DFT results

α-cristobalite SiO2(101) with 4.9 single silanols per nm², band of the O-H stretch of weakly hydrogen-bonded OH bonded to Si (the lower in wavenumber of 2 such; 2 modes per cell) at the reacting site before the step Ru(chd)(CO)3 → Ru(chd)(CO)2* + CO (chd = 1,3-cyclohexadiene), 1.6 nm² cell | r²SCAN+rVV10 | mean length of the stretching bonds: 0.968 Å | Cartesian force constant between the bond's two atoms (along the bond): 47.1 eV/Å² | hydrogen-bond length from H to O: 2.30 Å